{"compound": "Nb(110) at a terrace loading of 3.3 Br/nm²", "system": "etch step *NbBr4 + *Br → NbBr5(g) (the Nb is an adatom, and takes Br from the terrace), surface unit cell of 1.23 nm²", "method": "r²SCAN+rVV10", "remark": "not checked against measurements", "reaction energy including product desorption [eV]": 7.95}
{"compound": "gas-phase reaction WCp2H2 + HF → WCpH2F + CpH", "method": "transition-state theory on ωB97M(2)//PBE0-D3(BJ)", "remark": "not checked against measurements; the barrier from the reactants' complex may be much higher", "log10 of the reaction frequency per molecule (s⁻¹) in 100 Pa of co-reactant at 200 °C": -14.4, "log10 of the reaction frequency per molecule (s⁻¹) in 100 Pa of co-reactant at 300 °C": -11.3, "log10 of the reaction frequency per molecule (s⁻¹) in 100 Pa of co-reactant at 400 °C": -9.2}